monoclinic Y₂Ag₂Te₃Se (Cm)
functional: r2SCAN+rVV10
remark: without LO-TO splitting
highest zone-center phonon: 181 cm-1

monoclinic Cu₂MgSiTeSe₃ (Cm)
functional: HSE
electronic permittivity: 6.84
refractive index: 2.61
birefringence: 0.124
reflectance below the gap: 0.200
electronic polarisability: 29.4 Å³ per formula unit

tetragonal La₂O₂Te (I4/mmm), holes
functional: r2SCAN+SOC
Seebeck coefficient at 900 K (doping 1e+18 per cm³): 744 μV/K
Seebeck coefficient at 900 K (doping 1e+19 per cm³): 547 μV/K
Seebeck coefficient at 900 K (doping 1e+20 per cm³): 353 μV/K
Seebeck coefficient at 900 K (doping 1e+21 per cm³): 172 μV/K

monoclinic Bi₄FeAl₇O₁₈ (P2)
functional: r2SCAN+U and HSE06
remark: signs depend on the cell's orientation
piezoelectric stress coefficient (e14): 0.02 C/m²
piezoelectric stress coefficient (e16): 0.04 C/m²
piezoelectric stress coefficient (e21): 0.06 C/m²
piezoelectric stress coefficient (e22): 0.05 C/m²
piezoelectric stress coefficient (e23): 0.04 C/m²
piezoelectric stress coefficient (e25): 0.03 C/m²